DFT results

ordered Sn₀.₀₂₅Ge₀.₆₂₅Si₀.₃₅ [P4̄] | r2SCAN | bulk elastic modulus 79 GPa
ScSe₂ [C2/m] | r2SCAN | mass per unit volume 4.59 g/cm3 | energy relative to competing phases 58 meV per atom | energy of cohesion 4.61 eV per atom
Ba₂CeBiO₆ [P1̄] | HSE06 | theoretical Eg^dir 1.75 eV
Fe2AlB4 [Immm] | r2SCAN | magnetic moment 0.00 μ_B/atom
Zr₃TiO [Pm3̄m] | r2SCAN | mass per unit volume 6.25 g/cm3 | energy relative to competing phases 77 meV per atom | energy of cohesion 6.08 eV per atom | density of states at the Fermi level 0.80 per eV per atom
Pd₂Cu₁₂AgAu₉ [P4mm] | r2SCAN | mass per unit volume 13.83 g/cm3 | energy relative to competing phases 30 meV per atom | energy of cohesion 3.75 eV per atom | density of states at the Fermi level 0.27 per eV per atom
Ru₄Ir₆Sb₁₁Te₉ [P1] | r2SCAN+rVV10 | shear modulus of elasticity 76 GPa | Young's modulus E 190 GPa
In₄SnBi₂Te [I4̄2m] | r2SCAN+rVV10 | formation energy per atom -0.12 eV per atom
BaPdS [I4/mmm], neutral V_S center, μ_S at the S-rich limit | r2SCAN | energy of formation 3.80 eV
Rh₃Ta₄O₁₂ [Immm] | r2SCAN | bulk elastic modulus 251 GPa
Ac₃GeS₂ (110) surface [I4/mmm] | r2SCAN | γ_surf 0.58 J/m2
CuGaSiTe₂Se₂ [C2] | r2SCAN+rVV10 | volume 25.8 Å³/atom
Se2S [C2] | r2SCAN | formation energy per atom 0.04 eV per atom
LuScN₂ [R3̄m] | DD-r2SCANH with spin-orbit coupling | Eg^dir − Eg (DD-r2SCANH) 0.83 eV
ordered In₆.₅Ga₁.₅Sb₁₁ [P3m1], without spin polarization | r2SCAN+rVV10 | theoretical electronic band gap 0.00 eV
WTeO₆ [P3̄m1] | r2SCAN+U | mass per unit volume 6.04 g/cm3 | energy relative to competing phases 31 meV per atom
Ta₁₁Se₂S₃ [C2/m] | r2SCAN+rVV10 | formation energy per atom -0.55 eV per atom
CaPb₂O₂Br₂ [Pnma] | r2SCAN+rVV10 | mass per unit volume 6.41 g/cm3 | energy relative to competing phases 21 meV per atom | energy of cohesion 4.22 eV per atom
YTiSi [I4/mmm] | r2SCAN | formation energy per atom -0.73 eV per atom
LaY₁₀Ta₄TcO₂₈ [P2] | r2SCAN | magnetic moment 0.00 μ_B/atom
Ni35IrTe24 [Pm] | r2SCAN (remark: the magnetic order is undecided) | magnetic moment 0.00 μ_B/atom
ordered Hf₀.₅Zr₀.₅O₂ [Pc] | r2SCAN | volume 11.3 Å³/atom
Ba₄Ta₂O₉ [P6₃/m], F_O center | the study of a defect in HSE06 (on r2SCAN's structures) | HSE06 defect acceptor level above the VBM 5.06 eV | deepest defect level from the nearest band edge (HSE06) 0.64 eV | dopant donor level below the CBM (HSE06) 0.64 eV
HfZrFe₂Ru₂Si₂ [P4̄m2] | DD-r2SCANH with spin-orbit coupling | Eg^dir − Eg (DD-r2SCANH) 0.00 eV